fluorinated m-HfO2(-111) slab with 18.3 F atoms per nm² of surface, surface Hf atom (bonded to 4 O and 4 F; 2.4 Å below the adsorbate-free surface's top heavy atom; one of 3 alike) beside intact adsorbed Ta(NMe2)5, θ = 0.76 nm⁻² by PBEsol ΔSCF on r2SCAN+rVV10 geometries (remark: its lab check passed, but had no case like this; the surface is metastable, as it has a lower form; its calibration, in a metal, may not carry over; a bond of the surface opens; less sure, as electrons probably drifted into a level that the hole pulls down; less sure for a transition metal in a compound) → core-level Hf 4f7/2 binding energy (from the vacuum level of the adsorbate-free surface, calibrated to one measured line) 23.99 eV